Computed values

Formula, System, Method, Activation energy from the adsorbed reactant [eV]
reaction RuO(dmpd)* → RuO* + dmpd* on Ru(10-15), "dmpd: 2,4-dimethylpentadienyl", RPBE//rev-vdW-DF2, 0.28